- BaGa3Sn2 intermetallic [P-3m1, #164]: PBEsol energy of mixing from BaSn5 and BaGa5 in the P6/mmm structure -4.095 meV/atom